With r²SCAN+rVV10, we obtain for Zr2MoO7 [P-1] a volume of 12.6 Å³/atom.

Calculations on Nd2Tb4O8(O2) [C2/m] with r2SCAN yield a volume of 14.0 Å³/atom.